- amorphous indium gallium zinc oxide with an atomic ratio of In:Ga:Zn = 1:1:2, O atom (bonded to 3 In and 1 Zn; 3.10 Å from the defect) at an O vacancy (charge 0; the missing O was bonded to 2 In, 1 Ga and 1 Zn; nearest metals Ga at 1.6 Å, In at 1.9 Å, Zn at 2.3 Å, In at 2.7 Å and Ga at 3.0 Å): LAK on r²SCAN geometries (remark: such values missed their lab check; a learned potential made the glass; includes a lasting rearrangement of the glass) ¹⁷O C_Q -2.85 MHz
- a-InGaO (In:Ga = 2:1), O atom (bonded to 3 Ga; 2.42 Å from the defect) at interstitial H (charge +1; as a hydroxyl; nearest metals Ga at 2.4 Å, In at 2.6 Å, Ga at 2.7 Å, In at 2.7 Å and Ga at 2.8 Å): r2SCAN (remark: such values missed their lab check; a learned potential made the glass) ¹⁷O C_Q 5.33 MHz, η$_Q$ 0.64
- a-InZnO (In:Zn = 2:1), O atom (bonded to 4 In; 3.71 Å from the defect) at interstitial H (charge -1; as a hydroxyl; nearest metals Zn at 2.4 Å, Zn at 2.5 Å, In at 2.7 Å, In at 2.8 Å and In at 3.0 Å): r2SCAN (remark: such values missed their lab check; a learned potential made the glass; metals trap two of the electrons, and in HSE06 such forms are almost never as stable as charge +1; includes a lasting rearrangement of the glass) ¹⁷O C_Q 2.41 MHz, η$_Q$ 0.87
- amorphous indium gallium zinc oxide with an atomic ratio of In:Ga:Zn = 2:3:1, O atom (bonded to 3 In and 1 Zn; 3.33 Å from the defect) at an O vacancy (charge 0; the missing O was bonded to 3 In; nearest metals In at 1.4 Å, In at 2.1 Å, In at 2.2 Å, Ga at 3.1 Å and Zn at 3.3 Å): LAK on r²SCAN geometries (remark: such values missed their lab check; a learned potential made the glass) ¹⁷O C_Q -2.30 MHz
- a-InZnO (In:Zn = 1:2), O atom (bonded to 3 In and 1 Zn at 2.02 to 2.26 Å), non-defective cell, melt-quench realization 3: LAK on r²SCAN geometries (remark: such values missed their lab check; a learned potential made the glass) ¹⁷O C_Q -2.59 MHz
- amorphous indium gallium zinc oxide with an atomic ratio of In:Ga:Zn = 1:4:1, O atom (bonded to 2 Ga and 1 Zn; 3.21 Å from the defect) at interstitial H (charge -1; as a hydroxyl; nearest metals Ga at 2.4 Å, Ga at 2.5 Å, In at 2.5 Å, Ga at 3.3 Å and Ga at 3.5 Å): r2SCAN (remark: such values missed their lab check; a learned potential made the glass; the structure isn't a minimum in HSE06; metals trap two of the electrons, and in HSE06 such forms are almost never as stable as charge +1; includes a lasting rearrangement of the glass) ¹⁷O C_Q 2.96 MHz, η$_Q$ 0.36
- amorphous indium gallium zinc oxide with an atomic ratio of In:Ga:Zn = 3:2:1, O atom (bonded to 3 In and 1 Ga at 1.98 to 2.29 Å), non-defective cell, melt-quench realization 3: r²SCAN with semicore states (remark: such values missed their lab check; a learned potential made the glass) ¹⁷O C_Q 3.22 MHz
- a-InGaO (In:Ga = 1:5), O atom (bonded to 1 In and 2 Ga; 3.29 Å from the defect) at interstitial H (charge -1; as H on metal; nearest metals Ga at 1.6 Å, In at 2.1 Å, Ga at 3.0 Å, Ga at 3.0 Å and Ga at 3.3 Å): HSE06 on r²SCAN geometries (remark: such values missed their lab check; a learned potential made the glass; usually not the lowest form at this charge) ¹⁷O C_Q 6.54 MHz
- amorphous indium gallium zinc oxide with an atomic ratio of In:Ga:Zn = 3:1:1, O atom (bonded to 3 In and 1 Ga; 3.04 Å from the defect) at interstitial H (charge -1; as a hydroxyl; nearest metals Ga at 2.5 Å, In at 2.7 Å, Ga at 2.7 Å, In at 2.9 Å and Ga at 3.1 Å): r2SCAN (remark: such values missed their lab check; a learned potential made the glass; it may ionize in a larger cell; metals trap two of the electrons, and in HSE06 such forms are almost never as stable as charge +1; includes a lasting rearrangement of the glass) ¹⁷O C_Q 1.85 MHz, η$_Q$ 0.62
- a-InGaZnO$_4$ (cooling rate 3 K/ps), O atom (bonded to 2 In, 1 Ga and 1 Zn; 2.74 Å from the defect) at an O vacancy holding one H (charge -1; as H on metal; the missing O was bonded to 1 In, 1 Ga and 1 Zn; nearest metals Ga at 1.6 Å, In at 1.9 Å, Zn at 1.9 Å, Ga at 3.2 Å and In at 3.5 Å): r2SCAN (remark: such values missed their lab check; a learned potential made the glass; metals trap two of the electrons, and in HSE06 such forms are almost never as stable as charge +1; includes a lasting rearrangement of the glass) ¹⁷O C_Q 2.31 MHz, η$_Q$ 0.41
- a-InZnO (In:Zn = 5:1), O atom (bonded to 2 In and 2 Zn; to 1 In and 2 Zn without the defect; 2.77 Å from the defect) at interstitial H (charge -1; as H on metal; nearest metals In at 1.9 Å, In at 2.0 Å, Zn at 2.7 Å, In at 2.9 Å and In at 3.5 Å): r2SCAN (remark: such values missed their lab check; a learned potential made the glass; usually not the lowest form at this charge; includes a lasting rearrangement of the glass) ¹⁷O C_Q -1.46 MHz, η$_Q$ 0.28
- a-GaZnO (Ga:Zn = 1:1), O atom (bonded to 2 Ga and 2 Zn; 3.47 Å from the defect) at an O vacancy holding two H (charge 0; as two H on metals; the missing O was bonded to 2 Ga and 1 Zn; nearest metals Ga at 1.8 Å, Ga at 1.9 Å, Zn at 2.4 Å, Zn at 2.6 Å and Ga at 3.4 Å): LAK on r²SCAN geometries (remark: such values missed their lab check; a learned potential made the glass; includes a lasting rearrangement of the glass; the sign means little, as η is near 1) ¹⁷O C_Q -2.80 MHz
- amorphous Ga$_2$O$_3$, O atom (bonded to 3 Ga at 1.87 to 1.91 Å) (the lower in coupling of 2 such), non-defective cell, melt-quench realization 7: LAK on r²SCAN geometries (remark: such values missed their lab check; a learned potential made the glass) ¹⁷O C_Q 5.88 MHz
- amorphous In-Ga-Zn oxide (In:Ga:Zn = 1:2:1), O atom (bonded to 2 In and 1 Ga; 3.70 Å from the defect) at interstitial H (charge -1; as H on metal; nearest metals Zn at 1.6 Å, Ga at 1.8 Å, Ga at 2.6 Å, Ga at 3.2 Å and In at 3.2 Å): LAK on r²SCAN geometries (remark: such values missed their lab check; a learned potential made the glass; usually not the lowest form at this charge; includes a lasting rearrangement of the glass) ¹⁷O C_Q 4.77 MHz
- amorphous indium gallium zinc oxide with an atomic ratio of In:Ga:Zn = 2:1:3, O atom (bonded to 3 In and 1 Ga; to 3 In without the defect; 3.70 Å from the defect) at interstitial H (charge -1; as a hydroxyl; nearest metals Zn at 2.5 Å, Zn at 2.5 Å, In at 2.7 Å, Ga at 2.7 Å and Zn at 3.2 Å): HSE06 on r²SCAN geometries (remark: such values missed their lab check; a learned potential made the glass; it may ionize in a larger cell; metals trap two of the electrons, and in HSE06 such forms are almost never as stable as charge +1) ¹⁷O C_Q -2.29 MHz
- amorphous indium gallium zinc oxide with an atomic ratio of In:Ga:Zn = 10:1:1, O atom (bonded to 4 In; 2.94 Å from the defect) at an O vacancy with one H 3.1 Å away (charge -1; as H on metal; the missing O was bonded to 4 In; the metals nearest to the vacant site are In at 1.7 Å, In at 1.9 Å, In at 2.2 Å, In at 3.1 Å and In at 3.7 Å): r2SCAN (remark: such values missed their lab check; a learned potential made the glass; it may ionize in a larger cell; metals trap two of the electrons, and in HSE06 such forms are almost never as stable as charge +1) ¹⁷O C_Q -2.81 MHz, η$_Q$ 0.67
- a-InGaO (In:Ga = 1:1), O atom (bonded to 2 In and 1 Ga at 1.83 to 2.21 Å), non-defective cell, melt-quench realization 8: LAK on r²SCAN geometries (remark: such values missed their lab check; a learned potential made the glass) ¹⁷O C_Q 4.20 MHz
- a-InGaO (In:Ga = 3:1), O atom (bonded to 4 In; 2.94 Å from the defect) (the lower in coupling of 2 such) at an O vacancy holding two H (charge 0; as two H on metals; the missing O was bonded to 4 In; nearest metals In at 2.2 Å, In at 2.2 Å, In at 2.2 Å, In at 2.4 Å and In at 3.7 Å): HSE06 on r²SCAN geometries (remark: such values missed their lab check; a learned potential made the glass) ¹⁷O C_Q -1.95 MHz
- amorphous indium gallium zinc oxide with an atomic ratio of In:Ga:Zn = 1:3:6, O atom (bonded to 1 Ga and 3 Zn; 3.03 Å from the defect) at interstitial H (charge -1; as H on metal; nearest metals Zn at 1.6 Å, In at 2.2 Å, Zn at 2.6 Å, Ga at 2.7 Å and Ga at 3.1 Å): r2SCAN (remark: such values missed their lab check; a learned potential made the glass; usually not the lowest form at this charge; includes a lasting rearrangement of the glass) ¹⁷O C_Q 2.67 MHz, η$_Q$ 0.32
- a-GaZnO (Ga:Zn = 1:2), O atom (bonded to 2 Ga and 1 Zn; to 2 Ga and 2 Zn without the defect; 3.00 Å from the defect) at an O vacancy with one H 3.9 Å away (charge -1; as H on metal; the missing O was bonded to 1 Ga and 3 Zn; the metals nearest to the vacant site are Zn at 1.5 Å, Zn at 1.6 Å, Zn at 1.8 Å, Zn at 2.0 Å and Zn at 3.3 Å): LAK on r²SCAN geometries (remark: such values missed their lab check; a learned potential made the glass; metals trap two of the electrons, and in HSE06 such forms are almost never as stable as charge +1) ¹⁷O C_Q 4.39 MHz
- a-GaZnO (Ga:Zn = 5:1), O atom (bonded to 2 Ga and 1 Zn; 3.11 Å from the defect) at interstitial H (charge -1; as H on metal; nearest metals Ga at 1.6 Å, Ga at 2.3 Å, Ga at 2.6 Å, Ga at 3.0 Å and Ga at 3.2 Å): HSE06 on r²SCAN geometries (remark: such values missed their lab check; a learned potential made the glass; usually not the lowest form at this charge) ¹⁷O C_Q 4.34 MHz
- amorphous Ga-Zn oxide (Ga:Zn = 2:1), O atom (bonded to 1 Ga and 3 Zn; 3.44 Å from the defect) at an O vacancy holding two H (charge +2; as one H on metal and a hydroxyl; the missing O was bonded to 2 Ga and 1 Zn; nearest metals Zn at 1.7 Å, Ga at 1.8 Å, Ga at 3.1 Å, Ga at 3.3 Å and Ga at 3.3 Å): HSE06 on r²SCAN geometries (remark: such values missed their lab check; a learned potential made the glass; includes a lasting rearrangement of the glass; the sign means little, as η is near 1) ¹⁷O C_Q 1.80 MHz
- a-GaZnO (Ga:Zn = 1:5), O atom (bonded to 1 Ga and 2 Zn; 2.64 Å from the defect) at an O vacancy with one H 2.3 Å away (charge -1; as H on metal; the missing O was bonded to 2 Ga and 1 Zn; the metals nearest to the vacant site are Ga at 1.6 Å, Ga at 1.8 Å, Zn at 2.5 Å, Zn at 2.9 Å and Zn at 3.3 Å): r2SCAN (remark: such values missed their lab check; a learned potential made the glass; metals trap two of the electrons, and in HSE06 such forms are almost never as stable as charge +1) ¹⁷O C_Q 4.87 MHz, η$_Q$ 0.36
- a-InZnO (In:Zn = 1:5), O atom (bonded to 1 In and 2 Zn; to 1 In and 3 Zn without the defect; 1.50 Å from the defect) at an O vacancy holding two H (charge +2; as one H on metal and a hydroxyl; the missing O was bonded to 4 Zn; nearest metals Zn at 1.7 Å, Zn at 2.0 Å, Zn at 2.2 Å, Zn at 2.6 Å and In at 3.1 Å): r2SCAN (remark: such values missed their lab check; a learned potential made the glass; includes a lasting rearrangement of the glass) ¹⁷O C_Q 2.24 MHz, η$_Q$ 0.49
- amorphous In-Ga oxide (In:Ga = 1:2), O atom (bonded to 1 In and 2 Ga at 1.83 to 2.20 Å), defect-free, quenched sample 7: r²SCAN with semicore states (remark: such values missed their lab check; a learned potential made the glass) ¹⁷O C_Q 5.41 MHz
- amorphous In-Ga-Zn oxide (In:Ga:Zn = 1:3:2), O atom (bonded to 2 In, 1 Ga and 1 Zn; 2.67 Å from the defect) at an O vacancy holding one H (charge -1; as H on metal; the missing O was bonded to 2 In, 1 Ga and 1 Zn; nearest metals Ga at 2.1 Å, In at 2.2 Å, Zn at 2.2 Å, In at 2.4 Å and Zn at 3.2 Å): r2SCAN (remark: such values missed their lab check; a learned potential made the glass; it may ionize in a larger cell; metals trap two of the electrons, and in HSE06 such forms are almost never as stable as charge +1) ¹⁷O C_Q 2.71 MHz, η$_Q$ 0.55
- amorphous indium gallium zinc oxide with an atomic ratio of In:Ga:Zn = 4:1:1, O atom (bonded to 3 In and 1 Ga; 2.87 Å from the defect) at an O vacancy with one H 4.1 Å away (charge -1; as H on metal; the missing O was bonded to 3 In and 1 Ga; the metals nearest to the vacant site are In at 1.6 Å, In at 1.7 Å, In at 2.5 Å, In at 3.3 Å and In at 3.4 Å): HSE06 on r²SCAN geometries (remark: such values missed their lab check; a learned potential made the glass; it may ionize in a larger cell; metals trap two of the electrons, and in HSE06 such forms are almost never as stable as charge +1) ¹⁷O C_Q -1.93 MHz